Crystal  Case  Functional  Remark  Site-averaged initial-state O 1s CLBE shift relative to the same sites without the defect [eV]
InGaZnO4 (amorphous, low density, 4.75 g/cm³)  15 O atoms (those within 4 Å of the defect) at an O vacancy holding two H (charge 0; as two H on metals; the missing O was bonded to 2 In and 1 Ga; nearest metals Ga at 1.7 Å, In at 2.0 Å, In at 2.4 Å, Ga at 3.3 Å and Zn at 3.8 Å)  r2SCAN meta-GGA  not checked against measurements; a learned potential made the glass  -0.03